{"compound": "Pb2SnS2Te", "space_group": "P-3m1", "method": "PET-OMAD-S (machine-learned potential)", "shear modulus (Hill average) [GPa]": 26.20, "Young's modulus (Hill average) [GPa]": 67.17, "elastic constant C11 [GPa]": 84.94, "elastic constant C12 [GPa]": 28.69, "elastic constant C13 [GPa]": 41.26, "elastic constant C33 [GPa]": 69.37}
{"compound": "Cs₃AlF₆", "space_group": "Fm3̄m, no. 225", "method": "r²SCAN", "calculated band gap [eV]": 7.39}
{"compound": "C₂HgN₂", "space_group": "I4̄2d, no. 122", "method": "optB88-vdW", "electron effective mass [m_e]": 1.37}
{"compound": "MnAl₂Sn", "space_group": "P6₃/mmc, no. 194", "method": "MACE-MPA-0 (machine-learned potential)", "formation energy [eV/atom]": 0.02}
{"compound": "CuFeNi₄", "space_group": "Pmmm, no. 47", "method": "MACE-MPA-0 (machine-learned potential)", "volume [Å³/atom]": 11.3}
{"compound": "Ru₂Co₅", "space_group": "R3̄m, no. 166", "method": "SevenNet-0 (machine-learned potential)", "bulk modulus [GPa]": 281}
{"compound": "Cs2PdS2", "space_group": "Immm", "method": "GGA-PBEsol", "calculated band gap [eV]": 0.99}
{"compound": "NiMgAs", "space_group": "F4̄3m, no. 216", "system": "constrained to the NiZnAs lattice", "method": "WC", "density of states within about 0.2 eV of the Fermi level [states/eV per atom]": 0.489, "mean Fermi velocity [10⁵ m/s]": 6.142, "largest spin moment on one atom [μB]": 0.000}